We ran MN12-L on Sr3La4O9 (space group R32) and found that its computed minimum direct band gap is 2.834 eV.